Ti₂Al(1 0 0) surface in Pnma, #62, thickness t = 10.2 Å | HSEsol | calculated VBM–CBM gap 0.0 eV
YSc₂InN in P4/mmm, #123 | vdW-DF3-opt2 (remark: doubtful: it includes the strain energy of another functional's geometry) | energy of mixing ΔE_mix (reference states: Sc₃InN and Y₃InN, both in space group Pm3̄m) 28.87 meV atom⁻¹
Ag3AuHg4S4 in P-1 | DFT-r2SCAN (remark: doubtful) | hole conductivity effective mass (directional harmonic mean) 0.495 mₑ
SrHfO3 in Cmcm | DD-PBE0 | calculated maximum bandgap in the neighbourhood of the Fermi energy 6.204 eV | calculated gap between the highest occupied and lowest unoccupied levels 6.204 eV; vs experimental value: SrHfO3 (cubic perovskite, Pm-3m): band gap = 6.1 eV
La₃Rh₂In₃(101̄0) surface in P6̄2m, #189, thickness t = 6.6 Å | DFT-r2SCAN | vacuum work function 3.1 eV
FeCo4 in P-3m1, Ru substituting for Fe, 16.7% Ru | DFT-r2SCAN (remark: doubtful: the k-mesh, or the interpolation on it, may be too coarse) | total spin moment m_s of the cell 56.89 μ_B
YPd₅Sn in P4/mmm, #123, Sc_Y defect, 12.5% Sc doping | DFT-r2SCAN | N(E) within ~0.4 eV of E_F 0.206 states/eV per atom
Ba4MgZn3Ge4 in Imm2 | rev-vdW-DF2 | N(E) within ~0.4 eV of E_F 0.397 states/eV per atom
In3AsS3 in Cm | DFT-PBEsol | E_f -0.4 eV/atom
Nb₃MoCN₂(1 0 0) surface in Immm, #71, thickness t = 8.7 Å | DFT-PBEsol | vacuum work function 3.4 eV
RhCo₄Ga₅(1 1 0) surface in P4/mmm, #123, thickness t = 6.1 Å | DFT-HSE06 (remark: doubtful) | spin polarisation near the Fermi level -9.43 %
FeW₃ in Fm3̄m, #225 | EAM (force field) | isotropic shear modulus μ (Hill approximation) 125.6 GPa | VRH-averaged elastic modulus E 323.4 GPa | C11 394.7 GPa | C12 182.6 GPa | C44 140.7 GPa | Hill-averaged Poisson ratio 0.287
TiMo₂NbSe₈ in Pmm2, #25, neutral V_Se defect (next to 2 Mo and 1 Ti), 24-atom supercell, elemental reference states | rVV10 | formation energy 2.1 eV
Mg3In in P63/mmc | DFT-PBEsol | N(E) within ~0.4 eV of E_F 0.423 states/eV per atom
BeCdSe₂ in Pmc2₁, #26 | DFT-HSE06 | a-axis lattice constant 3.898 angstrom | lattice parameter b 7.012 angstrom | lattice parameter c 6.541 angstrom | density ρ 5.189 g/cc | average nearest-neighbour interatomic distance 2.344 angstrom | minimum interatomic distance 2.224 angstrom
Zr₄CoGa(1 1 0) surface in P4/mcc, #124, thickness t = 9.2 Å | r2SCAN+rVV10 | N(E) within ~0.2 eV of E_F 1.065 states/eV per atom